{"formula": "low-density a-InGaZnO₄ (ρ = 5.53 g/cm³)", "case": "Zn atom (neighbours O at 1.89, 1.93, 1.94 and 2.19 Å; nearest metal Ga at 2.77 Å; 2.83 Å from the defect) at an O vacancy (charge +2; the missing O was bonded to 1 In, 2 Ga and 1 Zn; nearest metals Ga at 2.1 Å, Ga at 2.2 Å, In at 2.5 Å, Zn at 2.8 Å and Ga at 3.7 Å)", "xc": "LAK on r2SCAN geometries", "remark": "such values missed their lab check; a learned potential made the glass", "⁶⁷Zn NMR quadrupolar coupling parameter C_Q [MHz]": 33.2, "EFG asymmetry parameter η": 0.46}